First-principles data

According to GGA-PBEsol, monoclinic YSc2Hf3C3N3 (#8) has a density of states within about 0.4 eV of the Fermi level of 0.136 states/eV per atom and an energy of mixing from YSc2Hf3N6 and YSc2Hf3C6 in the C2/m structure of -90.91 meV/atom.
According to rVV10, trigonal CoSe (#164) has a density of states within about 0.4 eV of the Fermi level of 1.063 states/eV per atom.
According to GGA-PBEsol, a neutral La-on-Ni antisite (next to 3 Ga, 1 La, 3 Ni and 3 Y) in LaYNi4Ga2 (P-6m2) (32-atom cell) has a density of states within about 0.4 eV of the Fermi level of 0.674 states/eV per atom.
According to GGA-PBEsol, monoclinic Pt2Pd6AsP (#8) has a density of states within about 0.4 eV of the Fermi level of 0.497 states/eV per atom and an energy of mixing from PtPd3P and PtPd3As in the C2/m structure of 4.737 meV/atom.
At the r2SCAN+rVV10 level, Pt substituting for Ir (site 1 of 4) in Sc2HfIr9 (P4/mmm) (1 in 18) shows a density of states within about 0.4 eV of the Fermi level of 0.820 states/eV per atom.
At the GGA-PBEsol level, Fe substituting for Co in Ta9Co2S6 (P-62m) (1 in 4) shows a density of states within about 0.4 eV of the Fermi level of 0.508 states/eV per atom.
At the HSE level, monoclinic Au6AgIn2Sb (#8) shows a density of states within about 0.4 eV of the Fermi level of 0.237 states/eV per atom.
At the r2SCAN+D3(BJ) level, neutral hydrogen at an interstitial site in tetragonal V5Ga3 (#119) (periodic cell with 32 atoms) shows a density of states within about 0.4 eV of the Fermi level of 0.628 states/eV per atom.